Computed values

KBrF4 in I4/mcm, Ba substituting for K, 1 in 4 by WC (remark: doubtful: it includes the strain energy of another functional's geometry) => substitution energy E<sub>sub</sub> -2.50 eV
tetragonal Pb<sub>3</sub>Sn<sub>2</sub>S<sub>3</sub>Se<sub>2</sub> in I4mm, no. 107 by r2SCAN => hole conductivity effective mass (directional harmonic mean) 0.182 m0
monoclinic indium aluminum gallium fluoride In<sub>4</sub>AlGaF<sub>12</sub> in C2/m, no. 12 by PBEsol => cell volume per atom 14.2 A^3/atom
hexagonal intermetallic Hf<sub>2</sub>MnCo<sub>3</sub> in P6<sub>3</sub>/mmc, no. 194 by PBEsol (remark: not the ground state) => near-Fermi-level density of states (DOS, window half-width ≈ 0.4 eV) 1.187 states/eV per atom, spin polarisation in the vicinity of the Fermi level 1.30 %, largest local spin magnetic moment μ<sub>spin</sub> 0.563 Bohr magnetons
hexagonal ordered CaMg<sub>0.5</sub>Zn<sub>1.5</sub> in P6<sub>3</sub>/mmc, no. 194, Cu at the Mg position, 1-in-6 replacement by r2SCAN => lattice constant a 5.680 Å, cell length c 9.057 Å, ⟨d<sub>NN</sub>⟩ (dopant site, 6-fold coordination) 2.699 Å, change in average atomic volume -2.103 %
monoclinic ordered In<sub>0.25</sub>Ga<sub>0.75</sub>As<sub>0.5</sub>Sb<sub>0.5</sub> in C2, no. 5, neutral In-site vacancy, 32-atom supercell, elemental reference states by r2SCAN+SOC (remark: doubtful: it includes the strain energy of another functional's geometry) => defect formation energy 2.82 eV
monoclinic intermetallic V<sub>5</sub>Pd (100) in C2/m, no. 12, film 4.4 angstroms in thickness by r2SCAN+D3(BJ) (remark: doubtful) => work function Φ 3.60 eV
tetragonal Ga<sub>2</sub>SiS in I-42d, no. 122 by r2SCAN+D3(BJ)-ATM (remark: doubtful) => m<sub>e</sub>* 0.45 m0
orthorhombic intermetallic BaZnGa in Pnma, no. 62 by r2SCAN+SOC => near-Fermi-level density of states (DOS, window half-width ≈ 0.4 eV) 0.640 states/eV per atom
hexagonal ordered MnAs<sub>0.5</sub>Sb<sub>0.5</sub> (11-20) in P-6m2, no. 187, film 3.7 angstroms in thickness by v2-sregTM (remark: doubtful) => spin polarisation in the vicinity of the Fermi level 0.88 %
hexagonal ordered Ti<sub>2</sub>CGe<sub>0.5</sub>Sn<sub>0.5</sub> (11-20) in P-6m2, no. 187, film 6.2 angstroms in thickness by vdW-DF (remark: doubtful: it includes the strain energy of another functional's geometry) => surface energy per unit area 2.11 J m⁻²
orthorhombic VGe<sub>3</sub>O<sub>8</sub> in Immm, no. 71 by HSE06 => strong optical absorption onset E<sub>onset</sub> at 10 μm⁻¹ 4.886 eV, reflectance at 589 nm 12.45 %, index of refraction n for 589 nm light 2.090, Im(ñ) at 589 nm 0.000, index of refraction n for 193 nm light 1.999, Im(ñ) at 193 nm 0.718